First-principles data

reaction AlH2(OH2)(g) → AlH(OH2)(g) + H(g) by PBE0-D3(BJ)//ωB97X-D3(BJ) (remark: not checked against measurements; a structure keeps a stray imaginary mode) => bond dissociation energy at 0 K 2.33 eV
fluorinated monoclinic HfO2(001), with 7.6 bridging F per nm², Si atom (in C3H9Si; bonded to 3 C, and to O of the surface) of reacted SiMe3Cl (split into C3H9Si (on O) and Cl (on Hf)), coverage 0.95 per nm² by r2SCAN ΔSCF on r2SCAN+rVV10 geometries (remark: its lab check passed, but had no case like this; one of several forms of this termination; the surface is metastable, as it has a lower form; other products may be lower) => core-level Si 2p3/2 binding energy (from the vacuum level of the adsorbate-free surface, calibrated to one measured line) 106.40 eV
amorphous indium gallium zinc oxide with an atomic ratio of In:Ga:Zn = 1:3:6, O atom (bonded to 1 In and 3 Zn; 3.94 Å from the defect) at interstitial H (charge +1; as a hydroxyl; nearest metals Zn at 2.4 Å, Zn at 2.5 Å, Zn at 2.5 Å, Zn at 2.6 Å and Ga at 2.8 Å) by HSE06 on r2SCAN geometries (remark: such values missed their lab check; a learned potential made the glass) => quadrupole coupling C_Q of ¹⁷O -3.81 MHz
diamond (Fd-3m) with B on 1.56% of the C sites (2.8×10²¹ cm⁻³), periodic array of neutral dopants, at the undoped r2SCAN lattice by r2SCAN meta-GGA (remark: not checked against measurements) => computed change in the band gap from the dopants' lattice strain alone -0.011 eV
an O vacancy with added H near the interface of SiO2 on the polar faces of 4H-SiC, 0.9 Å into the amorphous SiO2 from interface 1, the Si face, (0001), of 4H-SiC against SiO2 by HSE06 hybrid DFT (remark: one site in one model; the passivant doesn't stay bonded at the defect; this method missed its lab check) => isotropic Si-29 hyperfine coupling of the atom with the most spin (charge state +2) -441.9 MHz
polar orthorhombic (Pca21) Hf0.5Zr0.5O2 with Bi on 12.5% of the cation sites and compensating vacancies on 3.12% of the O sites, stress-free, one quasi-random Hf14Zr14Bi4O62 cell by r2SCAN+rVV10 (remark: not checked against measurements) => Hill bulk modulus 174 GPa, Hill shear modulus 83 GPa
hydrogenated amorphous Si network (H12Si108) in which 10% of the atoms are H, one N2 molecule, at rest in the lowest-energy site of one cell, centered 2.61 Å from the nearest atom of the pristine glass, shortest contact N–H 2.57 Å by r2SCAN+rVV10 (remark: a learned potential made the glass; for the intact gas, which may also react with the glass) => harmonic wavenumber of the guest with the glass held still (highest mode) 2460 cm-1, harmonic wavenumber of the guest with the glass held still (2nd highest mode) 130 cm-1, harmonic wavenumber of the guest with the glass held still (3rd highest mode) 120 cm-1, harmonic wavenumber of the guest with the glass held still (4th highest mode) 90 cm-1, harmonic wavenumber of the guest with the glass held still (5th highest mode) 80 cm-1, harmonic wavenumber of the guest with the glass held still (6th highest mode) 70 cm-1
Nd-doped m-HfO2 (P21/c), 6.25 cat% Nd, with 1.56% compensating O vacancies, on a (001) polar-phase template at +2% epitaxial strain, in its own energetically favored orientation, one Hf30Nd2O63 quasirandom configuration by r2SCAN+rVV10 (remark: not checked against measurements) => shortest edge of the pseudocubic cell 5.141 Å, middle edge of the pseudocubic cell 5.142 Å, longest edge of the pseudocubic cell 5.363 Å
clean Cu(111), reaction Hf(MeCp)2Me(OMe) → Hf(MeCp)2(OMe)* + Me* (Hf(MeCp)2Me(OMe) = methoxo(methyl)bis(methylcyclopentadienyl)hafnium) at a full inhibitor layer of butanethiol (bound by BuSH → C4H9S* + ½ H2; 6.1 per nm²), simulation cell cross-section 1.48 nm² by rev-vdW-DF2//r2SCAN+rVV10 (remark: not checked against measurements; a product has no bond to the surface, and might desorb; a surface atom is drawn up, over an unknown barrier) => reaction energy (from the separated reactants to the adsorbed products) 2.07 eV
gas-phase EI fragmentation AlF2(NH2) + e⁻ → [AlF(NH2)]⁺ + F + 2e⁻ by B2GP-PLYP-D3(BJ)//ωB97X-D3(BJ) (remark: not checked against measurements) => thermochemical threshold energy at 0 K 14.32 eV
beta-trisilicon tetranitride, pair made of H at an interstitial site and P incorporated on the Si sublattice, charge -1, spin 1/2, about C1 symmetry, nucleus: Si with 4 N at 1.73 to 1.75 Å, 2.91 Å from the atom with the most spin by HSE06 hybrid DFT (remark: this charge is never the stable one) => net spin on the atom (in its Voronoi cell) 0.015 electrons, net s spin on the atom (in its PAW sphere) 0.003 electrons, net p spin on the atom (in its PAW sphere) 0.005 electrons, net d spin on the atom (in its PAW sphere) 0.003 electrons
bare amorphous InGaZnO4, recoil ejection of O from the surface, kick along the outward normal to the O atom, which has 1 O-In and 1 O-Ga bonds to the surface and is outermost, 1.16 nm² cell at 0 K by PBEsol on r2SCAN geometries (remark: not checked against measurements; a learned potential made the glass) => frozen-atom removal energy (to take neutral O far away with every atom frozen) 5.91 eV
C (carbon) in Fd-3m, C PKA, primary knock-on atom with 4 bonds to C, given 35.7 eV of kinetic energy along [-1 0.19 0], 47° from head-on with a bonded neighbor, aimed 0.7 Å wide of the C atom 3.5 Å ahead, one 184-atom simulation at 0 K by r2SCAN molecular dynamics => kinetic energy of the struck atom (at 25.63 fs) 2.40 eV, kinetic energy of the struck atom (at 36.48 fs) 0.88 eV, kinetic energy of the struck atom (at 54.87 fs) 0.43 eV, kinetic energy of the struck atom (at 81.53 fs) 0.72 eV, kinetic energy of the struck atom (at 122.29 fs) 0.12 eV
an isolated pair of neutral S and Nb atoms, lowest electronic state found, relative to the separate atoms by scalar-relativistic ωB97M-V (remark: not checked against measurements) => interaction energy (0.5 Å apart) 1226.8 eV, interaction energy (0.6 Å apart) 702.5 eV, interaction energy (0.7 Å apart) 435.2 eV, interaction energy (0.8 Å apart) 278.6 eV, interaction energy (0.9 Å apart) 178.2 eV, interaction energy (1 Å apart) 112.9 eV
gas-phase reaction Pt(MeCp)Me3 → PtMe3 + MeCp by a collision-limit estimate on ωB97M-V//PBE0-D3(BJ) (remark: not checked against measurements) => log10 of an upper bound on the high-pressure rate constant in s⁻¹ (200 °C) -12.4, log10 of an upper bound on the high-pressure rate constant in s⁻¹ (300 °C) -6.6, log10 of an upper bound on the high-pressure rate constant in s⁻¹ (400 °C) -2.5
GaAs (gallium monoarsenide) in F-43m, Ga-site Fe at the 90° As-core Shockley partial, Burgers vector 1/6⟨112⟩, line along ⟨110⟩, glide plane (111), core structure: glide set, with the double-period reconstruction, one defect per 16.0 Å of line by r2SCAN meta-GGA (remark: this method missed its lab check in Si; includes the potential of a charged line, which depends on the cell) => binding energy to the dislocation (positive if they attract, charge -1) 0.75 eV
monoclinic ZrO2 in P21/c, Cl on O's site next to a vacancy of O, in its lowest form at each charge by HSE06 hybrid DFT (remark: not checked against measurements) => lowest principal value of the elastic dipole (positive if it expands the crystal) (charge +1, Fermi level at the valence band top) 0.6 eV, middle principal value of the elastic dipole (positive if it expands the crystal) (charge +1, Fermi level at the valence band top) 14.2 eV, highest principal value of the elastic dipole (positive if it expands the crystal) (charge +1, Fermi level at the valence band top) 17.2 eV
one additional F atom incorporated in an amorphous Ti35Si22N43 matrix, average over simulation cells, without tunneling correction by PBEsol + harmonic transition-state theory on rescaled r2SCAN geometries and vibrations (remark: not checked against measurements; the glass itself settled at a site, which makes this unsure; for H in metallic glasses such barriers are mostly above the measured ones; a learned potential made the glass; may be off by several orders of magnitude) => log10 of the diffusivity in m²/s (25 °C) -48.0, log10 of the diffusivity in m²/s (100 °C) -39.7, log10 of the diffusivity in m²/s (400 °C) -25.0
α-aluminium oxide, pair made of an Al-site vacancy and Ge incorporated on the Al sublattice, charge +1, spin 3/2, about C3 symmetry, nucleus: Ge with 6 O at 1.86 to 1.94 Å, part of the defect, 3.82 Å from the atom with the most spin by r2SCAN on HSE06 geometries (remark: a state with opposed spins is lower; the ground state is unsure) => quadrupole coupling eQVzz/h of ⁷³Ge -5.62 MHz, net spin on the atom (in its Voronoi cell) -0.001 electrons
β-gallia in C2/m, pair made of a Ga-site vacancy and F incorporated on the O sublattice, charge -1, spin 1/2, on the Ga site with 4 O at a mean 1.84 Å and the O site with 3 Ga at a mean 1.91 Å, about Cs symmetry, nucleus: Ga with 4 O at 1.82 to 1.86 Å, 4.28 Å from the atom with the most spin by r2SCAN on HSE06 geometries (remark: the isotropic part lacks core polarization; in a test radical the isotropic part was over 25% off the all-electron value) => isotropic ⁶⁹Ga hyperfine coupling a -5.83 MHz, axial ⁶⁹Ga hyperfine coupling b (A∥ = a + 2b) 0.47 MHz
Mo(110) with a terrace O coverage of 0.9 nm⁻², etch step *MoO + *O → MoO2(g) (the Mo is an adatom, and takes O from the terrace), 1.12 nm^2 surface supercell by r2SCAN+rVV10 (remark: not checked against measurements; other bonds change too) => reaction energy (to the adsorbed products, before desorption) 0.12 eV
AlH(CH3)Cl* on Al/Rh-terminated RhAl(110) by rev-vdW-DF2 => Al-Cl bond length within the adsorbate 2.30 Å, Al-H bond length within the adsorbate 2.01 Å
trisilylamine adsorbed on 4H-SiC(0001), with one OH on each top Si atom, coverage 1.02 × 10¹⁴ cm⁻², molecular state by r2SCAN+rVV10 (remark: not checked against measurements; an idealized termination) => adsorption energy (negative if bound) -0.47 eV
bare W(110), tetrakis(ethylmethylamido)hafnium adsorbed on a full inhibitor layer of acetylacetone (enol) (bound by Hacac → C5H7O2* + ½ H2; 2.7 per nm²), 1.48 nm² cell by rev-vdW-DF2//r2SCAN+rVV10 (remark: not checked against measurements) => molecular adsorption energy (negative if bound) -0.75 eV